According to GGA-PBEsol, a (10$\bar{1}$1)-oriented rhombohedral ScPt$_{3}$Ga$_{3}$ surface in R$\bar{3}$ (11.0 Å slab) has a vacuum work function of 4.50 eV. According to HSE12s, a (111)-oriented cubic Ra$_{2}$Si surface in Fm$\bar{3}$m (9.3 Å slab) has a vacuum work function of 2.01 eV. According to r²SCAN, a (100) surface slab of MgY$_{2}$S$_{3}$ (thickness ≈ 8 Å, indexed as {110} in the underlying cubic cell, La substituted for the outermost Y) has a vacuum work function of 2.12 eV. According to GGA-PBEsol, a (11$\bar{2}$0)-oriented O3-type sodium titanium disulfide surface (3.5 Å slab) has a vacuum work function of 3.66 eV. According to HSE, the (100) surface of MnFe2Pt8 in C2/m (13.3 Å film) has a vacuum work function of 4.44 eV. According to TM, a (10$\bar{1}$1)-oriented rhombohedral Ta$_{4}$Mo surface in R$\bar{3}$m (11.5 Å slab) has a vacuum work function of 3.74 eV. At the GGA-PBEsol level, the (111) surface of NbW in Fd-3m (11.1 Å film) shows a vacuum work function of 3.60 eV. According to DFT-LDA, the (110) surface of RuNi4 in I4/m (11.9 Å film) has a vacuum work function of 4.61 eV. According to HISS, a (110)-oriented tetragonal CoCu$_{3}$Al surface in I4mm (7.5 Å slab) has a vacuum work function of 4.51 eV. According to r²SCAN, a (001)-oriented orthorhombic TiAu$_{2}$Zn$_{2}$ surface in Cmcm (8.6 Å slab) has a vacuum work function of 4.49 eV. At the HSE level, a (101)-oriented tetragonal Nb$_{2}$Ir$_{2}$In surface in P4/mbm (9.6 Å slab) shows a vacuum work function of 3.97 eV. According to DFT-LDA, a (110) film of Ru4CuAl5 (about 9 Å thick ({310} on the underlying cubic axes), with Ni for the outermost Ru) has a vacuum work function of 4.54 eV. At the optB86b-vdW level, the (100) surface of SrMgPdGe2 in I-4m2 (8.6 Å film) shows a vacuum work function of 3.65 eV. At the HSE level, a (0001) film of Ti2VMo2 (about 14 Å thick (on the ordered crystal's own axes), with Hf for the outermost Ti) shows a vacuum work function of 2.97 eV. At the GAM level, Bi$_\text{Sn}$ in a sheet of ZrSnS$_{4}$ (on 1 of 6 sublattice sites) shows a vacuum work function of 6.62 eV. According to HSE, a (110)-oriented tetragonal MnPt$_{2}$Al surface in P4/mmm (4.0 Å slab) (remark: not the ground state) has a vacuum work function of 4.63 eV. At the r2SCAN+SOC level, a (001)-oriented cubic MoPd$_{12}$ surface in Im$\bar{3}$ (11.0 Å slab) shows a vacuum work function of 4.91 eV. At the r²SCAN level, a (100) surface slab of Pt$_{4}$NiCu$_{5}$ (thickness ≈ 13 Å, indices referred to the ordered cell, Co substituted for the outermost Cu) shows a vacuum work function of 4.80 eV. According to GGA-PBEsol, a (11$\bar{2}$0)-oriented hexagonal CrRu$_{3}$ surface in P$\bar{6}$m2 (4.0 Å slab) has a vacuum work function of 4.47 eV. According to r2SCAN-L, a (110)-oriented orthorhombic InGa$_{2}$Sb$_{3}$ surface in C222$_{1}$ (12.0 Å slab) has a vacuum work function of 4.19 eV. At the r2SCAN+rVV10 level, a (11$\bar{2}$0)-oriented rhombohedral Ru$_{2}$CoNi$_{2}$Al$_{3}$ surface in R3m (6.1 Å slab) shows a vacuum work function of 4.88 eV. At the HSE level, the (10-10) surface of Ru3CuAl2 in P-3m1 (3.6 Å film) shows a vacuum work function of 4.43 eV. At the BEEF-vdW level, the (110) surface of Sc4PtIn3 in P4/mmm (4.6 Å film) shows a vacuum work function of 3.78 eV. At the GGA-PBEsol level, a (10$\bar{1}$0)-oriented hexagonal Zr$_{2}$V$_{3}$Ru surface in P6$_{3}$/mmc (4.5 Å slab) shows a vacuum work function of 3.56 eV. According to r²SCAN, a (010)-oriented orthorhombic Zr$_{2}$Ru$_{3}$PdSi$_{3}$ surface in Amm2 (10.9 Å slab) has a vacuum work function of 3.73 eV. At the mBEEF level, a (100)-oriented monoclinic Sc$_{2}$Au$_{6}$In surface in C2/m (8.7 Å slab) shows a vacuum work function of 4.07 eV. According to HSE12, a (11$\bar{2}$0)-oriented hexagonal BaNi$_{2}$Si surface in P6$_{3}$/mmc (10.0 Å slab) has a vacuum work function of 2.69 eV. At the r²SCAN level, a (0001)-oriented trigonal Ru$_{2}$Co surface in P$\bar{3}$m1 (6.3 Å slab) (remark: doubtful) shows a vacuum work function of 5.25 eV. At the vdW-DF-C09 level, a (100)-oriented tetragonal ScGeO surface in P4/nmm (5.5 Å slab) shows a vacuum work function of 3.07 eV. At the WC level, a (10$\bar{1}$1) surface slab of MgZr$_{2}$ (about 14 Å thick, with indium in place of the outermost magnesium) shows a vacuum work function of 3.53 eV. According to WC, a (100)-oriented tetragonal HfTa$_{4}$Si$_{3}$ surface in I4/mcm (10.0 Å slab) has a vacuum work function of 4.28 eV. At the HISS level, the (110) surface of Sc2NiGa in P4/mmm (4.5 Å film) shows a vacuum work function of 3.63 eV.